PET-OMat-S (machine-learned potential) predicts that intermetallic CaMg6Y [#187] has a modulus of rigidity (Hill average) of 14.88 GPa, a VRH-averaged elastic modulus E of 38.99 GPa, a c11 of 53.27 GPa, a c12 of 30.54 GPa, a c13 of 18.54 GPa and a c33 of 66.29 GPa.
PBEsol predicts that intermetallic MoCu3 [#225] has an E_f of 0.34 eV atom⁻¹.